Computed values

According to r²SCAN, tetragonal GaPd7As2Te2 [I4/mmm, No. 139] has a plasma energy of 4.76 eV, a root mean square (RMS) electron velocity on the Fermi surface of 7.42 ×10⁵ m/s, a ρλ of 18.1 ×10⁻¹⁶ Ω m², a lowest plasma frequency ω_p of 1.82 eV, a max. plasma freq. of 5.69 eV and a product of resistivity and electron mean free path along the most favourable axis of 13.4 ×10⁻¹⁶ Ω m².
At the r²SCAN level, monoclinic GaZn3Mg3 [C2/m, No. 12] shows a plasma energy of 5.95 eV, a root mean square (RMS) electron velocity on the Fermi surface of 8.83 ×10⁵ m/s, a ρλ of 13.9 ×10⁻¹⁶ Ω m², a lowest plasma frequency ω_p of 4.64 eV, a max. plasma freq. of 7.31 eV and a product of resistivity and electron mean free path along the most favourable axis of 10.4 ×10⁻¹⁶ Ω m².
According to r²SCAN+rVV10, Rb3CePu3S8 [R-3m] has a plasma energy of 0.24 eV, a root mean square (RMS) electron velocity on the Fermi surface of 0.22 ×10⁵ m/s, a ρλ of 266 ×10⁻¹⁶ Ω m², a lowest plasma frequency ω_p of 0.05 eV, a max. plasma freq. of 0.29 eV and a product of resistivity and electron mean free path along the most favourable axis of 184 ×10⁻¹⁶ Ω m².
According to r²SCAN, tetragonal ZnAg4Ca5 [P4/mmm, No. 123] has a plasma energy of 5.79 eV, a root mean square (RMS) electron velocity on the Fermi surface of 6.39 ×10⁵ m/s, a ρλ of 10.8 ×10⁻¹⁶ Ω m², a lowest plasma frequency ω_p of 5.76 eV, a max. plasma freq. of 5.80 eV and a product of resistivity and electron mean free path along the most favourable axis of 10.4 ×10⁻¹⁶ Ω m².
According to r²SCAN, MgIn2Ge [P4/mmm] has a plasma energy of 8.95 eV, a root mean square (RMS) electron velocity on the Fermi surface of 12.8 ×10⁵ m/s, a ρλ of 8.35 ×10⁻¹⁶ Ω m², a lowest plasma frequency ω_p of 8.78 eV, a max. plasma freq. of 9.30 eV and a product of resistivity and electron mean free path along the most favourable axis of 7.82 ×10⁻¹⁶ Ω m².
At the r²SCAN level, Y3PdPt2In3 [P-62m] shows a plasma energy of 3.99 eV, a root mean square (RMS) electron velocity on the Fermi surface of 4.12 ×10⁵ m/s, a ρλ of 15.7 ×10⁻¹⁶ Ω m², a lowest plasma frequency ω_p of 3.11 eV, a max. plasma freq. of 5.33 eV and a product of resistivity and electron mean free path along the most favourable axis of 9.34 ×10⁻¹⁶ Ω m².
According to r²SCAN, tetragonal Al2Ga2Nd [I4/mmm, No. 139] has a plasma energy of 5.47 eV, a root mean square (RMS) electron velocity on the Fermi surface of 7.38 ×10⁵ m/s, a ρλ of 13.1 ×10⁻¹⁶ Ω m², a lowest plasma frequency ω_p of 4.91 eV, a max. plasma freq. of 6.45 eV and a product of resistivity and electron mean free path along the most favourable axis of 9.83 ×10⁻¹⁶ Ω m².
At the r²SCAN level, cubic BiAu2Pd [F-43m, No. 216] shows a plasma energy of 6.01 eV, a root mean square (RMS) electron velocity on the Fermi surface of 10.3 ×10⁵ m/s and a ρλ of 14.8 ×10⁻¹⁶ Ω m².